DFT results

[r2SCAN] CuNi5S8 (F-43m): Re(ε) at 633 nm = -2.7, ε_2 at 633 nm = 17
[r2SCAN] LaAu3Al (P63/mmc): Re(ε) at 633 nm = -7.7, ε_2 at 633 nm = 17